Simulation summary

## Mn5Si3-type pentatitanium trisilicide
LDA results
reflectance at 58.4 nm by TDDFT: 8.1 %
reflectance at 30.4 nm by TDDFT: 1.49 %
depth of absorption at 58.4 nm by TDDFT: 42.0 nm
depth of absorption at 30.4 nm by TDDFT: 10.0 nm

## HfPt$_{5}$P (hafnium platinum phosphide) in P4/mmm, tetragonal
LDA results
reflectance at 58.4 nm by TDDFT: 19.4 %
reflectance at 30.4 nm by TDDFT: 3.46 %
depth of absorption at 58.4 nm by TDDFT: 5.8 nm
depth of absorption at 30.4 nm by TDDFT: 8.7 nm